DFT results

## hydroxylated α-Al2O3(0001), with 15.3 bridging OH per nm², then modified (added HCl: 0.7 per nm²), recoil ejection of Cl from the surface, kick along the outward normal to the Cl atom, which has no covalent bonds to the surface and is outermost, 1.37 nm² cell at 0 K
r2SCAN results
Cl-H distance at its nearest contact with the surface (before the kick): 1.76 Å
initial Bader charge of the Cl recoil atom: -0.75 e